With r2SCAN+rVV10, we obtain for F2 adsorbed on the clean Ni(111) surface (coverage 1.20 per nm², reacted: split into 2 × F (on Ni), 1 F-F bond opened) a total Bader charge of the atoms originally in the adsorbate of -1.38 e, a ΔWF on adsorption of 0.34 eV and an adsorbate spin magnetic moment from Hirshfeld partitioning (absolute value) of 0.18 Bohr magnetons.